Simulation summary

| Crystal | System | Functional | Remark | Result |
|---|---|---|---|---|
| α-cristobalite SiO₂(101) surface with 4.9 single silanol groups per nm² | C atom (in C9H21HfO3; bonded to H, O and 2 C; one of 3 alike) of the adsorbed product of the step O-H* + Hf(OiPr)4 → O-Hf(OiPr)3* + iPrOH, coverage 0.61 per nm² | HSE06 ΔSCF on r2SCAN+rVV10 geometries | its lab check passed, but had no case like this; the product may have lower forms | C 1s BE (vs. E_vac of the adsorbate-free surface, one-point calibration to experiment) 291.92 eV |
| Ru(0001)-p(2×2)-O (θ = 1/4, hcp sites) | C atom (bonded to 2 H and O, and to Ru of the surface) of intact adsorbed HCHO, coverage 0.99 per nm² | r2SCAN ΔSCF on r2SCAN+rVV10 geometries | - | C 1s XPS peak position on a Fermi-referenced binding-energy scale calibrated with one measured line 283.98 eV |